C₃HI₂NS in P2₁/c, monoclinic by r²SCAN+rVV10 → field gradient Vzz (H) 2.87 ×10²¹ V/m², field gradient's asymmetry (H) 0.09, quadrupole coupling size (H) 0.198 MHz, highest NQR line (H) 0.153 MHz, field gradient Vzz (N) -7.46 ×10²¹ V/m², field gradient's asymmetry (N) 0.05
ScZr₂Ru₃ in P3̄m1, trigonal by DFT-r2SCAN → interband ε2 (0.5 eV) 17, interband ε2 (0.75 eV) 17, interband ε2 (1 eV) 9.4, interband ε2 (1.25 eV) 16, interband ε2 (1.5 eV) 30, interband ε2 (2 eV) 20
Sc₃Zr₂S₈ in C2/m, monoclinic by DFT-r2SCAN → plasma frequency 1.65 eV, rms Fermi velocity 3.24 ×10⁵ m/s, resistivity times mean free path 59.9 ×10⁻¹⁶ Ω m², lowest plasma frequency 0.96 eV, highest plasma frequency 2.36 eV, resistivity times mean free path along best axis 29.2 ×10⁻¹⁶ Ω m²
Pd₂AuTe₃ in P3̄m1, trigonal by DFT-r2SCAN → states at the Fermi level per eV per atom of its element (Pd 4d) 0.16, states at the Fermi level per eV per atom of its element (Au 5d) 0.18, states at the Fermi level per eV per atom of its element (Te 5s) 0.017, states at the Fermi level per eV per atom of its element (Te 5p) 0.47
CaYP₇O₂₀ in C2/c, monoclinic by DFT-r2SCAN → volume 15.1 Å³ per atom
Rb₄PbPa₃O₁₂ in Im3̄m, cubic by DFT-r2SCAN → absorption of a small sphere in water (400 to 700 nm) 2.6 μm²/μm³, absorption of a small sphere in water (700 to 1350 nm) 4.5 μm²/μm³
Ag₂HgSnTeSe₃ in Cm, monoclinic by r²SCAN+rVV10 → shear modulus 11.7 GPa, Young's modulus 31.8 GPa, Poisson ratio 0.37, density 6.47 g/cm³, hydrostatic bulk modulus 38.8 GPa, universal anisotropy index 1.3
Y₂Pd₃GaSn₄ in P4̄m2, tetragonal by DFT-r2SCAN → states at the Fermi level per eV per atom of its element (Y 4d) 0.35, states at the Fermi level per eV per atom of its element (Pd 4d) 0.13, states at the Fermi level per eV per atom of its element (Ga 4s) 0.019, states at the Fermi level per eV per atom of its element (Ga 4p) 0.11, states at the Fermi level per eV per atom of its element (Sn 5s) 0.022, states at the Fermi level per eV per atom of its element (Sn 5p) 0.21
K2BaNpSe4 in P2/m by r²SCAN+rVV10 → formation energy -1.77 eV per atom
Na₂SrPuBr₈ in P2/m, monoclinic by r²SCAN+rVV10 shifted to the HSE06 gap → refractive index at 589 nm (at 43° from a) 2.02, refractive index at 589 nm (along b) 2.04, refractive index at 589 nm (at 45° from c) 2.09
KPbB₅O₉ in P2₁/c, monoclinic by DFT-r2SCAN → energy above hull 0.0 meV/atom, cohesive energy 6.21 eV/atom, density 3.80 g/cm³, formation energy with spin-orbit coupling -2.432 eV/atom
Tl4WO5 in I4/m by DFT-r2SCAN → distance to the next valence band 0.72 eV
ZrPtZn in P6̄2m, hexagonal by DFT-r2SCAN → volume 17.4 Å³ per atom
Hf₄C₂BiTe in P6̄m2, hexagonal by DFT-r2SCAN → colour CIELAB (L*) 77, colour CIELAB (a*) 0.00, colour CIELAB (b*) 11, colour CIELAB (C*) 11
ordered Zr₀.₅Ti₀.₅Au₃ in C2/m, monoclinic by DFT-r2SCAN → quadrupole coupling size (Ti) 23.0 MHz, highest NQR line (Ti) 4.92 MHz
Ba₅Bi₂OSe in P4/mmm, tetragonal by r²SCAN+rVV10 → shear modulus 21.6 GPa, Young's modulus 54.0 GPa, Poisson ratio 0.25, density 5.91 g/cm³, hydrostatic bulk modulus 36.5 GPa, universal anisotropy index 0.15
CsTlIrF₆ in P312, trigonal by r²SCAN shifted to the HSE06 gap → refractive index at long wavelengths 1.60, electronic permittivity 2.58, refractive index at 589 nm 1.42, birefringence at long wavelengths 0.091, birefringence at 589 nm 0.217, onset of direct absorption at 1 per μm 1.95 eV
NiRu₃Al₄ in Pmmm, orthorhombic by DFT-r2SCAN → bulk modulus 209 GPa
ScNi₃ in Pm3̄m, cubic by DFT-r2SCAN → field gradient Vzz (Sc) 0.00 ×10²¹ V/m², field gradient Vzz (Ni) -1.55 ×10²¹ V/m², field gradient's asymmetry (Ni) 0.00, quadrupole coupling size (Ni) 6.09 MHz, highest NQR line (Ni) 3.04 MHz
YMg₂In in P4/mmm, tetragonal by DFT-r2SCAN → states at the Fermi level per eV per atom of its element (Y 4d) 1.01, states at the Fermi level per eV per atom of its element (In 5s) 0.010, states at the Fermi level per eV per atom of its element (In 5p) 0.57
La5Sn3S in P63/mcm by DFT-r2SCAN → states at Fermi level with spin-orbit coupling 0.50 per eV per atom
C₃₂H₃₄ in P1̄, triclinic by r²SCAN+rVV10 → mean Bader basin volume (C) 9.6 Å³, mean Bader basin volume (H) 6.6 Å³
TiMo5Ge2 in P-4m2 by DFT-r2SCAN → volume 15.0 Å³ per atom
Zn₄Ta₂O₉ in P1̄, triclinic by DFT-r2SCAN → shear modulus 54.5 GPa, Young's modulus 144 GPa, Poisson ratio 0.32, density 7.30 g/cm³, hydrostatic bulk modulus 133 GPa, universal anisotropy index 0.49